First-principles data

r²SCAN+rVV10 predicts that Eu2AsBr (R-3m) has a nearest-neighbour Eu–As distance of 2.98 Å and a nearest-neighbour Eu–Br distance of 3.21 Å.

r2SCAN predicts that Mg<sub>2</sub>Ru<sub>2</sub>Ga intermetallic (P4/mbm) has an electric field gradient (EFG) V<sub>zz</sub> at magnesium nuclei of 1.96 ×10²¹ V/m², a η<sub>Q</sub>(Mg) of 0.69, a size of the Mg NMR quadrupolar coupling C<sub>Q</sub> of 9.45 MHz, a highest Mg NQR frequency of 2.63 MHz, an electric field gradient (EFG) V<sub>zz</sub> at ruthenium nuclei of -7.52 ×10²¹ V/m² and a η<sub>Q</sub>(Ru) of 0.67.

r²SCAN+rVV10 predicts that C16H12N2S4 (P-1) has a 3p orbital population per S atom (occupied states) of 4.0 and a DOS-weighted average of E − E<sub>VBM</sub> over occupied S 3p states of -3.21 eV.

r²SCAN+U gives bismuth copper oxide (Bi<sub>2</sub>Cu<sub>3</sub>O<sub>8</sub>) (P2<sub>1</sub>/c) a 6s orbital population per Bi atom (occupied states) of 1.6, a bismuth 6s band centre (filled states only, Fermi level at zero) of -8.72 eV, a 6p orbital population per Bi atom (occupied states) of 1.2, a bismuth 6p band centre (filled states only, Fermi level at zero) of -4.40 eV, a 3d orbital population per Cu atom (occupied states) of 9.1 and a copper 3d band centre (filled states only, Fermi level at zero) of -4.36 eV.

r²SCAN+U shifted to the HSE06 gap gives SnGeVO<sub>6</sub> (P4<sub>2</sub>nm) a long-wavelength refractive index of 2.15, an electronic contribution to the dielectric constant of 4.62, a n(589 nm) of 2.22, a long-wavelength birefringence of 0.096, a birefringence at 589 nm of 0.100 and an Abbe number of 21.

r2SCAN gives La2Rh6Sb (C2/m) an orbital-resolved DOS at E<sub>F</sub> for La 5d (eV⁻¹ per La atom) of 0.25, an orbital-resolved DOS at E<sub>F</sub> for La 4f (eV⁻¹ per La atom) of 0.055, an orbital-resolved DOS at E<sub>F</sub> for Rh 4d (eV⁻¹ per Rh atom) of 1.12, an orbital-resolved DOS at E<sub>F</sub> for Sb 5s (eV⁻¹ per Sb atom) of 0.032 and an orbital-resolved DOS at E<sub>F</sub> for Sb 5p (eV⁻¹ per Sb atom) of 0.19.

r2SCAN predicts that SrHfPt<sub>2</sub> intermetallic (P4/mmm) has a bandwidth of hyperbolic dispersion of 0.13 eV and an avg. Im ε<sub>inter</sub> for λ from 800 to 2500 nm of 30.

r²SCAN+rVV10 gives Rb3Ce2HfSe6 (C2/m) a nearest-neighbour Hf–Se distance of 2.74 Å, a nearest-neighbour Ce–Se distance of 2.99 Å and a nearest-neighbour Rb–Se distance of 3.34 Å.

r2SCAN gives calcium gold germanide (Ca<sub>2</sub>AuGe) (P2<sub>1</sub>/m) (remark: metallic, and in good metals electrons carry most of the heat) a K/G of 1.88, a longitudinal wave velocity of 3.88 km s⁻¹, a S-wave velocity V<sub>S</sub> of 2.16 km s⁻¹, an average sound velocity of 2.41 km s⁻¹, a Debye characteristic temperature of 245 K and a minimum lattice thermal conductivity of 0.53 W/mK.

r²SCAN+rVV10 gives sodium copper zirconium telluride (NaCuZrTe<sub>3</sub>) (Pnma) a size of the Cu NMR quadrupolar coupling C<sub>Q</sub> of 9.82 MHz, a highest Cu NQR frequency of 4.96 MHz, an electric field gradient (EFG) V<sub>zz</sub> at zirconium nuclei of -3.13 ×10²¹ V/m², a η<sub>Q</sub>(Zr) of 0.01, a size of the Zr NMR quadrupolar coupling C<sub>Q</sub> of 13.3 MHz and a highest Zr NQR frequency of 3.99 MHz.

r2SCAN predicts that YIr2GaB (Cmcm) has a 4d orbital population per Y atom (occupied states) of 1.9, an yttrium 4d band centre (filled states only, Fermi level at zero) of -2.92 eV, a 5d orbital population per Ir atom (occupied states) of 7.9, an iridium 5d band centre (filled states only, Fermi level at zero) of -3.22 eV, a 4s orbital population per Ga atom (occupied states) of 1.2 and a gallium 4s band centre (filled states only, Fermi level at zero) of -7.43 eV.

r²SCAN with spin–orbit coupling predicts that C<sub>4</sub>H<sub>10</sub>N<sub>2</sub> (P2<sub>1</sub>/c) has a valence-band spin splitting Δ<sub>v</sub> of 0.00 meV, a linear spin-splitting coefficient for holes of 0.00 eV Å, a conduction band spin-splitting energy of 0.00 meV and a coefficient α of the linear-in-k spin splitting in the conduction band of 0.00 eV Å.

r2SCAN predicts that Mg2H3F (Cmcm) has an energy above the convex hull of 20 meV per atom, an E<sub>coh</sub> per atom of 3.02 eV atom⁻¹ and a ρ<sub>calc</sub> of 1.89 g/cm^3.

r2SCAN gives Sr<sub>2</sub>Pt<sub>2</sub>ZnAl intermetallic (Ibam) a CIE 1976 lightness of 83, a color coordinate a* of -4, a CIELAB b* of 14 and a C*<sub>ab</sub> of 15.

r2SCAN gives RbAcTe<sub>2</sub>O<sub>8</sub> (C2/m) a cell volume per atom of 15.8 A^3/atom.

r²SCAN+rVV10 gives mercury selenide (HgSe) (P4<sub>2</sub>/mnm) a CIE 1976 lightness of 61, a color coordinate a* of -2, a CIELAB b* of -1 and a C*<sub>ab</sub> of 2.

r2SCAN gives SrLa<sub>2</sub>Ru intermetallic (P-3m1) a bulk modulus (K) of 21.1 GPa.

r²SCAN+U predicts that thallium nickel oxide (TlNi<sub>3</sub>O<sub>6</sub>) (C2/m) has a hole effective mass m<sub>h</sub>* at 11° to the [101] axis of 1.5 m_0, a hole effective mass along b of 4.6 m_0 and a hole effective mass m<sub>h</sub>* at 4° to the [10−1] axis of 7.9 m_0.

r2SCAN gives W<sub>2</sub>Co<sub>3</sub>Rh<sub>3</sub> intermetallic (P-6m2) a Rh spin moment magnitude (with SOC) of 0.14 Bohr magnetons.

r2SCAN predicts that LaSc2ZrO (P4/mmm) has a ρλ product along the least favorable axis of 15.0 ×10⁻¹⁶ Ω m² and a current spin polarization of -5 %.

r²SCAN+rVV10 predicts that Fr4AmO4 (C2/m) has a calculated E<sub>gap</sub> of 0.36 eV.

r2SCAN gives lithium bismuth niobium oxide (LiBi<sub>4</sub>Nb<sub>3</sub>O<sub>14</sub>) (C2/c) an energy above the convex hull of 0.0 meV per atom, an E<sub>coh</sub> per atom of 5.37 eV atom⁻¹, a ρ<sub>calc</sub> of 7.44 g/cm^3 and an energy of formation including the spin-orbit interaction of -2.112 eV atom⁻¹.

r²SCAN shifted to the HSE06 gap with spin–orbit coupling gives strontium calcium lead chloride (SrCa<sub>2</sub>PbCl<sub>8</sub>) (P2/m) a long-wavelength refractive index of 1.77, an electronic contribution to the dielectric constant of 3.12, a n(589 nm) of 1.80, a long-wavelength birefringence of 0.032, a birefringence at 589 nm of 0.034 and an Abbe number of 28.

r2SCAN gives LaY<sub>2</sub>Cu<sub>6</sub> intermetallic (P6/mmm) a d<sub>NN</sub>(Cu–Cu) of 2.39 Å, a nearest-neighbour Y–Cu distance of 3.04 Å and a nearest-neighbour La–Cu distance of 3.08 Å.